{"compound": "Cl₆F₈NbO₂Te₂V", "space_group": "Pm", "method": "DFT-HSE06", "theoretical electronic band gap E_g with SOC included [eV]": 4.23}
{"compound": "Na3Ti4O8", "space_group": "R-3m", "method": "DFT-r2SCAN", "K_0 [GPa]": 105}
{"compound": "Ga₃In₂NO₆", "space_group": "R3m", "method": "fully quasi-harmonic phonons in HSE06 (with r2SCAN's k-mesh correction)", "average linear thermal expansion coefficient at 300 K (HSE06, full QHA) [×10⁻⁶ K⁻¹]": 5.5}
{"compound": "AlN₂Y", "space_group": "P3₁21", "method": "DFT-r2SCAN", "remark": "without LO-TO splitting", "top zone-centre optical mode [cm⁻¹]": 858}
{"compound": "F₃Li₃MgNiO₂", "space_group": "P2/m", "method": "DFT-r2SCAN", "mass per unit volume [g cm⁻³]": 3.69, "decomposition energy (negative if stable) [meV atom⁻¹]": 74, "atomisation energy per atom [eV per atom]": 4.61}
{"compound": "Al₉Ga₃Sc₂SiZn", "space_group": "Pmmm", "method": "phonons alone in r2SCAN, at 300 K", "r2SCAN electron mean free path at 300 K [nm]": 10.1}
{"compound": "LaNiP", "space_group": "P6₃/mmc", "system": "(112̄4) face, NSP calculation", "method": "DFT-r2SCAN", "surface energy σ [J/m²]": 1.2}
{"compound": "Ag₂CdGeSeTe₃", "space_group": "Cm", "method": "DFT-HSE06", "theoretical band gap [eV]": 0.6}
{"compound": "Ca3YO4", "space_group": "Pm-3m", "system": "(100) surface", "method": "DFT-r2SCAN", "surface energy σ [J/m²]": 0.7}
{"compound": "Bi₂PSn₂Te₄Tl", "space_group": "Cm", "system": "temperature: 300", "method": "PET-OMat, anharmonic (SCPH), on a structure that the potential relaxed and DFT didn't", "lowest static phonon frequency in the supercell at 300 K (SCPH, machine-learned potential) [cm⁻¹]": 12, "static ω of the softest cell-doubling phonon (T = 300 K, SCPH, ML potential) [cm⁻¹]": 12, "static frequency of the lowest Γ-point optical phonon, if polar, at 300 K from SCPH with a machine-learned potential [cm⁻¹]": 17, "anharmonicity score σ^A with quantum zero-point fluctuations at 300 K from SCPH using an MLIP": 0.38, "F_vib(300 K, SCPH, MLIP) [meV atom⁻¹]": -85.6, "minimum T with no imaginary phonon modes (SCPH + MLIP) [K]": 100}
{"compound": "SiS2", "space_group": "Fdd2", "method": "DFT-r2SCAN", "magnetic moment per atom [μB per atom]": 0.0}
{"compound": "ErHg", "space_group": "Pm-3m", "method": "DFT-r2SCAN", "K_0 [GPa]": 79}
{"compound": "FMoO₂", "space_group": "P3₁21", "method": "r2SCAN+rVV10", "modulus of rigidity [GPa]": 80, "elastic modulus [GPa]": 209}
{"compound": "Ag₃Au₃Ge₁₀P₁₂", "space_group": "R3m", "system": "(0001) face", "method": "DFT-r2SCAN", "remark": "may be polar", "surface energy σ [J/m²]": 0.9}
{"compound": "Cr2RuO6", "space_group": "P42/mnm", "method": "r2SCAN+U", "modulus of rigidity [GPa]": 106, "elastic modulus [GPa]": 276}
{"compound": "MgIn2GeN4", "space_group": "I-4", "method": "r2SCAN+rVV10", "K_0 [GPa]": 154}
{"compound": "GaGeRe", "space_group": "P4/nmm", "method": "r2SCAN+rVV10", "magnetic moment per atom [μB per atom]": 0.0}
{"compound": "GaAsSe4", "space_group": "I-4", "system": "temperature: 900, bands: hse06, carriers: electrons, doping: 19", "method": "AMSET without the carriers' screening of phonons (r2SCAN's bands fitted to HSE06's, with spin-orbit coupling)", "μ_n at 900 K from AMSET [cm² V⁻¹ s⁻¹]": 12, "electron drift mobility along the second-best axis at T = 900 K from AMSET [cm² V⁻¹ s⁻¹]": 11, "relative contribution of polar optical phonons to electron scattering in the pure crystal at 900 K [%]": 99, "Fröhlich scattering rate for electrons in the pristine material at 900 K [per ps]": 226.7, "AMSET carrier mobility at an n-type doping level of 10¹⁹ cm⁻³ and T = 900 K [cm² V⁻¹ s⁻¹]": 11, "AMSET n-type conductivity at 900 K for n = 10¹⁹ cm⁻³ [S/cm]": 18}
{"compound": "TlAlSe2", "space_group": "I4/mcm", "system": "carriers: both", "method": "HSE06 with spin-orbit coupling where it matters, averaged at 300 K", "HSE06 mean hole effective mass m_h* [m₀]": 0.50}
{"compound": "PbTi2O6", "space_group": "C2/m", "method": "r2SCAN+rVV10", "volume [Å^3/atom]": 12}
{"compound": "Y3InN2", "space_group": "P63/mmc", "system": "spin-orbit: if heavy", "method": "anisotropic Eliashberg theory in r2SCAN", "anisotropic Eliashberg Tc with the r2SCAN functional (incl. SOC correction, if any) [K]": 3.6}
{"compound": "TlSe-type In₀.₅Ga₀.₅Te", "space_group": "I4/mcm", "method": "DFT-r2SCAN", "E_form [eV per atom]": -0.4}
{"compound": "As₂Ga₃GeSb", "space_group": "Imm2", "method": "DFT-r2SCAN", "electronic dielectric permittivity ε_el (r2SCAN meta-GGA)": 14.17}
{"compound": "Ca₄N₄ScY", "space_group": "P3̄m1", "method": "DFT-r2SCAN", "mass per unit volume [g cm⁻³]": 3.07, "decomposition energy (negative if stable) [meV atom⁻¹]": 59, "atomisation energy per atom [eV per atom]": 4.87, "density of states at the Fermi level [per eV per atom]": 0.14}